Simulation summary

Q: What does r2SCAN+rVV10 give for GaCsSe2-mC16 (C2/c)?
A: The mean atomic volume is 33.3 Å³ per atom.

Task: estimate the r2SCAN+rVV10 result for TiCsTe2 (R-3m) (remark: the magnetic order is undecided).
Answer: maximum local magnetic moment 0.95 μB, saturation magnetization 0.00 T, magnitude of the spin polarization at the Fermi level 0.00 % and ferromagnetic stabilization energy relative to the lowest competing magnetic order -1 meV per magnetic atom

Q: What does DFT (r2SCAN) give for Co2BaP2 (I4/mmm) (remark: the magnetic order is undecided)?
A: The maximum local magnetic moment is 0.55 μB, the saturation magnetization is 0.14 T, the magnitude of the spin polarization at the Fermi level is 41 % and the ferromagnetic stabilization energy relative to the lowest competing magnetic order is 0.0 meV per magnetic atom.

Q: What does r2SCAN+U give for Sr6Ti5O14(O2)2 (P21/c)?
A: The ⟨γ⟩_Wulff is 0.88 J/m^2, the area fraction of the dominant facet family in the Wulff shape is 51 %, the flatness of the Wulff construction is 1.79, the elongation of the equilibrium crystal shape is 1.09, the sphericity of the equilibrium crystal shape is 0.81 and the formation energy E_f of 5 nm NPs is -3.083 eV per atom.

Task: estimate the DFT (r2SCAN) result for Re2MoRuNi2O11F (Amm2).
Answer: density ρ 7.56 g cm⁻³, ΔE vs. competing phases 46 meV per atom, E_coh per atom 5.46 eV per atom and N(EF) 0.13 per eV per atom

Task: estimate the DFT (r2SCAN) result for Hf8PdGe4Te8 (R3m).
Answer: mean atomic volume 26.4 Å³ per atom

Task: estimate the DFT (LDA) result for lead metaborate (PbB2O4) (Pbcn) (compare: mixture).
Answer: LDA equilibrium volume 11.86 Å³ per atom and LDA formation energy -2.330 eV per atom
As measured, PbB2O4 (phase not stated) has a formation enthalpy of -372 kcal/mol (polycrystal, 298 K, solution calorimetry).

Task: estimate the DFT (r2SCAN) result for Cu4Y5Sb3 (01-11) (P-3m1) (remark: perhaps lowered by a distortion).
Answer: surface energy per unit area 1.10 J/m^2

Task: estimate the hybrid DFT (HSE06) result for Cs3SbO (P-4m2).
Answer: computed Eg 0.98 eV

Task: estimate the DFT (r2SCAN) result for Hf3ScCaN5 (10-17) (R3m).
Answer: surface energy per unit area 1.74 J/m^2

Q: What does r2SCAN+rVV10 give for GdSI (Pmmn)?
A: The K0 is 21 GPa.

Task: estimate the DFT (r2SCAN) result for the (100) surface of Mn3Co4Al (I4/mmm).
Answer: surface energy per unit area 2.38 J/m^2